Computed values

We ran r²SCAN + T-matrix and Boltzmann transport on substitutional Li on the C site in 4H-silicon carbide [P6₃mc, #186] (4H, C k site, +1 charge state, off-center Li, resembling a vacancy–interstitial pair, free-carrier scattering neglected, defect concentration 1×10²⁰ cm⁻³, 300 K, RTA) (remark: this method missed its lab check on dopants that give free carriers; the defect's scattering is probably a little low) and found that its phonon frequency at 50% thermal conductivity accumulation is 2.4 THz and its phonon MFP Λ at κ_cum/κL = 50% is 2000 nm.